## X1-LSO, lutetium self-interstitial
r²SCAN with HSE06 band edges results
unpaired electrons (charge +3): 0.00
unpaired electrons (charge +2): 1
unpaired electrons (charge +1): 0.00
unpaired electrons (charge 0): 1

## hexagonal AuLa3SiS7(11-20) in P6_3, no. 173, La termination above S, La and 2 S, from the bulk band edges
DFT (r2SCAN) results
electron affinity: 2.2 eV

## corundum alumina, nitrogen interstitial migration, 3+ charge state
CCSD(T) embedded in RPA+ results
remark: r2SCAN's barrier changed by +0.36 eV from the smaller supercell to the larger, so it may not be converged in the cell's size; r2SCAN's value in the smaller cell, where this and the later corrections are taken, differs from the larger cell's by 0.36 eV; this method missed its lab check
migration barrier (in all three dimensions): 3.42 eV

## CaAuIn in Pnma, (100) surface, ending in In over Au
DFT (r2SCAN) results
work function: 4.1 eV

## monoclinic BaAu2S4O16(100) in C2/m, no. 12, 2 O termination above S2O2
DFT (r2SCAN) results
filled surface states above valence top: 0.38 eV
tensile surface stress averaged over directions: -0.1 N/m

## Ba2V2O7 in C2/m, (010) surface, ending in Ba over 2 O
DFT (r2SCAN) results
outer atoms move out from slab middle (Ba): -0.34 Å

## Lu3Ga5O12 in Ia-3d, interstitial O
r²SCAN with HSE06 band edges results
unpaired electrons (charge +2): 0.00
unpaired electrons (charge +1): 1
unpaired electrons (charge 0): 0.00
unpaired electrons (charge -2): 0.00

## monoclinic CdMg2Se3 in Cc, no. 9, substitutional nitrogen on the selenium site, at (0.37, 0.26, 0.63) on Wyckoff site 4a, growth optimized to form this defect
r²SCAN+rVV10 with HSE06 band edges results
formation energy with Fermi level in mid gap: 2.30 eV